Task: estimate the r2SCAN+rVV10 result for octafluorocyclobutane adsorbed on fluorinated monoclinic HfO2(001), with 7.6 bridging F per nm² (non-dissociative adsorption, θ = 0.95 nm⁻²) (remark: one of several forms of this termination; the surface is metastable, as it has a lower form).
Answer: shortest bond from adsorbate F to surface Hf 2.47 angstrom and maximum change in C–F bond length upon adsorption 0.033 angstrom